NbO4Rh in I41md, (110) slab, 11.9 Å thick by HSE06 → CBM depth below vacuum 5.4 eV
ZrTeSe4 in P2/m, sheet, 2 layers by r2SCAN → CBM depth below vacuum 4.7 eV
CdI6Pb2 in P-31m, ultrathin sheet, 2-layer-thick film by r2SCAN+D3(BJ) → CBM depth below vacuum 3.7 eV
AuBa2P in R3m, (11-20) slab, 4.6 Å thick by HISS+SOC → CBM depth below vacuum 1.7 eV
BiBrO2Sr in P21/m, (010) slab, 10.6 Å thick by PBEsol → CBM depth below vacuum 2.1 eV
Ga2AlAsSe3 in Cm, (010) surface, 7.7 Å film by r2SCAN (remark: doubtful: the cells may differ in a second way, such as a distortion that only some of them made, so their differences needn't come from the stated change) → CBM depth below vacuum 4.1 eV
At3CsK2 in P-3m1, (10-10) slab, 9.0 Å thick by PBEsol → CBM depth below vacuum 2.2 eV
CaTiF6 (calcium hexafluorotitanate), slab model of the (001) surface, ca. 8 Å thick, outermost fluorine exchanged for hydrogen by r2SCAN → CBM depth below vacuum 4.2 eV
MgTe2 in Pnnm, (010) surface, 14.1 Å film by LDA → CBM depth below vacuum 4.4 eV
CeH2O6P2 in P-3m1, ultrathin sheet, 3-layer-thick film by HSE06+D3 → CBM depth below vacuum 4.4 eV
antifluorite Rb2O in Fm-3m, (110) surface, 19.0 Å film by HISS → CBM depth below vacuum 0.8 eV
AuCuGa2O4 in P-6m2, (11-20) slab, 7.5 Å thick by r2SCAN → CBM depth below vacuum 4.2 eV
EuI2 (europium(II) iodide) in Pnma, (001) slab, 8.2 Å thick by HISS → CBM depth below vacuum 2.9 eV
MoSSe, ultrathin sheet by MVS (remark: doubtful) → CBM depth below vacuum 4.8 eV
Ba5S6Sn in C2/m, (010) slab, 13.3 Å thick by SCAN+rVV10 → CBM depth below vacuum 1.1 eV
AtCoO6Ra in P312, (11-20) slab, 5.2 Å thick by HSE06 → CBM depth below vacuum 4.4 eV
cotunnite (PbCl2) in Pnma, (110) surface, 7.2 Å film by PBEsol → CBM depth below vacuum 3.2 eV
α-SnO in P4/nmm, sheet, 2 layers by r2SCAN+D3(BJ) → CBM depth below vacuum 3.5 eV [lab value: SnO (P4/nmm): electron affinity 3.8 eV (printed film about 4 nm thick, UPS)]
LaZnPO in P4/nmm, (100) surface, 12.0 Å film by N12-SX → CBM depth below vacuum 2.1 eV
K2UO4 (potassium uranate) in I4/mmm, (001) slab, 6.6 Å thick by HSE06 → CBM depth below vacuum 0.7 eV
MoO6TaV in P-421m, (100) slab, 4.8 Å thick by r2SCAN → CBM depth below vacuum 4.7 eV
BiSe2 (bismuth diselenide) in C2/m, ultrathin sheet, thickness 1 layer by TASK → CBM depth below vacuum 3.6 eV
C2SiTi in P-4m2, (100) slab, 11.1 Å thick by HSE06 → CBM depth below vacuum 3.7 eV
MgO6Si2Sn, neutral O vacancy (VO) (next to 1 Mg and 2 Si) in a sheet, periodic cell with 30 atoms by SCAN+rVV10 (remark: doubtful) → CBM depth below vacuum 0.8 eV
ClErO3Se in Pnma, (010) slab, 10.4 Å thick by HSEsol → CBM depth below vacuum 3.1 eV
AsIn4P2Sb in P3m1, (11-20) slab, 4.3 Å thick by vdW-DF2 → CBM depth below vacuum 3.9 eV
AcCuF6 in R-3m, (11-20) slab, 10.7 Å thick by HSE06 → CBM depth below vacuum 7.4 eV
calcium carbonate-IIIb, (010) slab, 12.1 Å thick by PBEsol → CBM depth below vacuum 1.7 eV
BiIn2Sb3Te9 in Cm, ultrathin sheet, 2-layer-thick film by r2SCAN+D3(BJ)-ATM → CBM depth below vacuum 4.8 eV
Rb2MgCl2I2 in I4/mmm, (100) surface, 10.2 Å film by r2SCAN → CBM depth below vacuum 1.7 eV
Ca2SrTe3 in Immm, (010) slab, 16.1 Å thick by HSE03 → CBM depth below vacuum 2.6 eV
ordered In0.5Ga0.5As, slab model of the (110) surface, ca. 8 Å thick, outermost arsenic exchanged for phosphorus by HISS+SOC → CBM depth below vacuum 3.8 eV